First-principles data

[r2SCAN] monoclinic ordered Hf2.75Ti0.25N4 (space group Pm) (remark: doubtful: the cell and its end members may not have kept one structure): enthalpy of mixing ΔH_mix from the Pnma end members Hf3N4 and Ti3N4 = 3.413 meV atom⁻¹